1. Rh2Sn4Zn [R-3m]: r2SCAN abs. cross section per particle volume (small sphere in water, 400–700 nm) 17 μm²/μm³, abs. cross section per particle volume (small sphere in water, 700–1350 nm) 5.7 μm²/μm³
2. MgSe3Zn2 [Cc]: r2SCAN V_zz at the Mg nucleus 0.128 ×10²¹ V/m², magnesium electric field gradient (EFG) asymmetry parameter 0.18, Mg quadrupolar coupling magnitude 0.617 MHz, highest Mg NQR frequency 0.184 MHz
3. InZn2 [P6_3/mmc]: r2SCAN formation energy from the elements 0.07 eV per atom
4. As2SZr6 [C2/m]: r2SCAN average net Bader charge per Zr atom 0.90 e, average net Bader charge per As atom -1.84 e, average net Bader charge per S atom -1.73 e
5. Re4Si2Y [P4_2/mnm]: r2SCAN average net Bader charge per Y atom 1.74 e, average net Bader charge per Re atom -0.42 e, average net Bader charge per Si atom -0.03 e
6. GeP2Se3Y6 [C2/m]: r2SCAN average net Bader charge per Y atom 1.78 e, average net Bader charge per Ge atom -2.12 e, average net Bader charge per P atom -2.03 e, average net Bader charge per Se atom -1.51 e
7. SrPd3Ge [Imma]: r2SCAN ρλ product along the least favorable axis 22.4 ×10⁻¹⁶ Ω m²
8. AlRu6Si5 [Immm]: r2SCAN C11 425 GPa, C12 146 GPa, C13 248 GPa, C22 523 GPa, C23 146 GPa, C33 423 GPa